DFT results

When cubic CoFe [Pm-3m] is calculated with DFT (LDA), the density of states within about 0.2 eV of the Fermi level is 0.862 states/eV per atom, the mean Fermi velocity is 3.016 10⁵ m/s, the spin polarisation near the Fermi level is -68.79 % and the largest spin moment on one atom is 2.599 μB. Experiment gives it an ordered moment of 3 μB (CuZn type, for Fe, ordered state).
When tetragonal Ta2Se [P4/nmm] is calculated with DFT (LDA), the density of states within about 0.2 eV of the Fermi level is 0.537 states/eV per atom.
When rhombohedral Na2NiO6 [R-3] is calculated with DFT-PBEsol, the density of states within about 0.2 eV of the Fermi level is 0.468 states/eV per atom, the spin polarisation near the Fermi level is -24.16 % and the largest spin moment on one atom is 0.534 μB.
We ran DFT-PBE on monoclinic IrPd2NiSi4 [Pm] and found that its density of states within about 0.2 eV of the Fermi level is 0.241 states/eV per atom.
We ran DFT-PBE on orthorhombic Sr4AuInN2 [Amm2] (under uniaxial strain of +1.2% in the [100] direction) (remark: doubtful) and found that its density of states within about 0.2 eV of the Fermi level is 0.273 states/eV per atom.
We ran DFT (r2SCAN) on Cd3BiNAs2 [P-6m2] (at 6 GPa) and found that its density of states within about 0.2 eV of the Fermi level is 0.156 states/eV per atom.
When Ga5Te3S2 [I4/mmm] (at 1 GPa) is calculated with DFT (LDA), the density of states within about 0.2 eV of the Fermi level is 0.339 states/eV per atom.
When monoclinic NbTe2 [C2/m] is calculated with PBE+D3(BJ), the density of states within about 0.2 eV of the Fermi level is 0.401 states/eV per atom.
When tetragonal SbGaN2 [P-4m2] is calculated with RPBE, the density of states within about 0.2 eV of the Fermi level is 0.351 states/eV per atom and the mean Fermi velocity is 3.954 10⁵ m/s.
When rhombohedral Fe2OTe [R-3m] is calculated with DFT-PBEsol (remark: not the ground state), the density of states within about 0.2 eV of the Fermi level is 0.778 states/eV per atom, the mean Fermi velocity is 2.702 10⁵ m/s, the spin polarisation near the Fermi level is -51.30 % and the largest spin moment on one atom is 2.891 μB.
We ran PW91 on NiTeSe [P3m1] (+2% uniaxial strain along [0001], other dimensions held) and found that its density of states within about 0.2 eV of the Fermi level is 0.484 states/eV per atom, its mean Fermi velocity is 5.126 10⁵ m/s, its energy relative to the unstrained cell is 1.069 meV/atom and its uniaxial stress, positive in tension is 0.932 GPa.
When rhombohedral NbSTe [R3m] is calculated with DFT-PBE, the density of states within about 0.2 eV of the Fermi level is 1.051 states/eV per atom and the mean Fermi velocity is 2.080 10⁵ m/s.
When monoclinic HfTi2ZrN4 [P2/m] is calculated with AM05, the density of states within about 0.2 eV of the Fermi level is 0.381 states/eV per atom.
When tetragonal Sr2TiCoO6 [P4/mmm] (under uniaxial strain of +3% in the [001] direction) is calculated with DFT-PBEsol, the density of states within about 0.2 eV of the Fermi level is 0.488 states/eV per atom, the spin polarisation near the Fermi level is -89.17 % and the uniaxial stress, positive in tension is 5.816 GPa.
When monoclinic Ag2CuIn3Sn2 [Pm] (sheared by +0.75% between the [010] and [100] axes) is calculated with DFT-PBE, the density of states within about 0.2 eV of the Fermi level is 0.377 states/eV per atom, the energy relative to the unstrained cell is 0.013 meV/atom and the shear stress is 0.042 GPa.
When cubic LiAg2 [Fd-3m] ((001)-plane biaxial strain: +2%) is calculated with DFT-PBE, the density of states within about 0.2 eV of the Fermi level is 0.322 states/eV per atom, the energy relative to the unstrained cell is 2.744 meV/atom and the mean in-plane stress, positive in tension is 1.132 GPa.